First-principles data

[r2SCAN+rVV10] antipolar orthorhombic Pbca ZrO2 with an aluminum cation fraction of 6.25% and a compensating oxygen-vacancy concentration of 1.56% of O sites, epitaxial constraint: polar phase (111), biaxial strain 0%, orientation of lowest energy for this phase, 1 SQS, Zr30Al2O63: mean Bader charge on Al atoms = 2.59 e, mean Bader charge on Zr atoms = 2.69 e, mean Bader charge on O atoms = -1.36 e
[r2SCAN+rVV10] wurtzite AlN co-doped with Ca (25% of cation sites) and Ti (25% of cation sites), zero external stress, random alloy modelled by one Al24Ca12Ti12N48 SQS: mean Bader charge on Al atoms = 2.49 e, mean Bader charge on Ca atoms = 1.45 e, mean Bader charge on Ti atoms = 2.00 e, mean Bader charge on N atoms = -2.10 e
[r2SCAN+rVV10] nonpolar orthorhombic Pbcn Hf0.5Zr0.5O2 co-doped with 3.12% Al on the cation sublattice and 1.56% F on the anion sublattice, zero external stress, random alloy modelled by one Zr16Hf15AlO63F SQS: mean Bader charge on Al atoms = 2.61 e, mean Bader charge on Hf atoms = 2.74 e, mean Bader charge on Zr atoms = 2.70 e, mean Bader charge on O atoms = -1.37 e, mean Bader charge on F atoms = -0.86 e
[r2SCAN+rVV10] wurtzite AlN co-doped with Mg (25% of cation sites) and Zr (25% of cation sites), zero external stress, random alloy modelled by one Al24Mg12Zr12N48 SQS: mean Bader charge on Al atoms = 2.49 e, mean Bader charge on Mg atoms = 1.70 e, mean Bader charge on Zr atoms = 2.29 e, mean Bader charge on N atoms = -2.24 e
[r2SCAN+rVV10] polar o-HfO2 with 6.25% of the cations replaced by Al and 1.56% of the O sites left vacant as compensation, epitaxial constraint: polar phase (001), biaxial strain +1%, orientation of lowest energy for this phase, 1 SQS, Hf30Al2O63: mean Bader charge on Al atoms = 2.59 e, mean Bader charge on Hf atoms = 2.73 e, mean Bader charge on O atoms = -1.38 e
[r2SCAN+rVV10] wurtzite Al0.75Sc0.25N with O on 6.25% of the anion sites and compensating vacancies on 2.08% of the cation sites, (0001) film at -3% biaxial strain, one quasi-random Al35Sc12N45O3 cell: mean Bader charge on Al atoms = 2.50 e, mean Bader charge on Sc atoms = 1.88 e, mean Bader charge on N atoms = -2.34 e, mean Bader charge on O atoms = -1.59 e
[r2SCAN+rVV10] Mg-Ta co-doped h-BN-like AlN (16.7% Mg, 8.33% Ta of cation sites), constrained to be planar, -2% biaxial strain relative to the wurtzite phase's (0001) plane, one Al36Mg8Ta4N48 SQS cell: mean Bader charge on Al atoms = 2.52 e, mean Bader charge on Mg atoms = 1.69 e, mean Bader charge on Ta atoms = 2.52 e, mean Bader charge on N atoms = -2.38 e
[r2SCAN+rVV10] wurtzite AlN co-doped with Zn (16.7% of cation sites) and Hf (16.7% of cation sites), (0001) film, εxx = εyy = -1%, single SQS cell (Al32Zn8Hf8N48): mean Bader charge on Al atoms = 2.50 e, mean Bader charge on Zn atoms = 1.09 e, mean Bader charge on Hf atoms = 2.32 e, mean Bader charge on N atoms = -2.23 e
[r2SCAN+rVV10] layered hexagonal (held flat) AlN with B on 20.8% of the cation sites, stress-free, one quasi-random Al38B10N48 cell: mean Bader charge on Al atoms = 2.52 e, mean Bader charge on B atoms = 2.25 e, mean Bader charge on N atoms = -2.46 e
[r2SCAN+rVV10] Ca-Si co-doped h-BN-like AlN (8.33% Ca, 8.33% Si of cation sites), constrained to be planar, zero external stress, random alloy modelled by one Al40Ca4Si4N48 SQS: mean Bader charge on Al atoms = 2.52 e, mean Bader charge on Ca atoms = 1.38 e, mean Bader charge on Si atoms = 3.14 e, mean Bader charge on N atoms = -2.47 e
[r2SCAN+rVV10] zincblende AlN with 6.25% Zr and 2.08% charge-compensating vacancies on the cation sublattice, zero external stress, random alloy modelled by one Al44Zr3N48 SQS: mean Bader charge on Al atoms = 2.49 e, mean Bader charge on Zr atoms = 2.28 e, mean Bader charge on N atoms = -2.42 e
[r2SCAN+rVV10] Al0.75Sc0.25N with 16.7% cation-site Ga doping in the layered-hexagonal (h-BN-type) phase, layers held planar, +2% biaxial strain relative to the wurtzite phase's (0001) plane, one Al28Sc12Ga8N48 SQS cell: mean Bader charge on Al atoms = 2.52 e, mean Bader charge on Ga atoms = 1.71 e, mean Bader charge on Sc atoms = 1.87 e, mean Bader charge on N atoms = -2.22 e
[r2SCAN+rVV10] Al0.75Sc0.25N (wurtzite), Hf content 6.25% of cation sites, compensating cation vacancies 2.08% of cation sites, (0001) film, εxx = εyy = +2%, single SQS cell (Al32Sc12Hf3N48): mean Bader charge on Al atoms = 2.49 e, mean Bader charge on Sc atoms = 1.90 e, mean Bader charge on Hf atoms = 2.37 e, mean Bader charge on N atoms = -2.28 e
[r2SCAN+rVV10] aluminum–yttrium co-doped tetragonal HfO2 (P42/nmc), on 6.25% and 6.25% of cation sites respectively, with 3.12% of O sites vacant as compensation, zero external stress, random alloy modelled by one Hf28Al2Y2O62 SQS (remark: the tetragonal cell is distorted, and is tetragonal only on average): mean Bader charge on Al atoms = 2.58 e, mean Bader charge on Hf atoms = 2.73 e, mean Bader charge on Y atoms = 2.26 e, mean Bader charge on O atoms = -1.39 e
[r2SCAN+rVV10] wurtzite AlN co-doped with Ca (16.7% of cation sites) and Hf (16.7% of cation sites), (0001) film, εxx = εyy = -1%, single SQS cell (Al32Ca8Hf8N48): mean Bader charge on Al atoms = 2.49 e, mean Bader charge on Ca atoms = 1.43 e, mean Bader charge on Hf atoms = 2.29 e, mean Bader charge on N atoms = -2.28 e
[r2SCAN+rVV10] wurtzite Al0.83Sc0.17N alloyed with La at 4.17% of the cation sites, zero external stress, random alloy modelled by one Al38Sc8La2N48 SQS: mean Bader charge on Al atoms = 2.49 e, mean Bader charge on La atoms = 1.78 e, mean Bader charge on Sc atoms = 1.88 e, mean Bader charge on N atoms = -2.36 e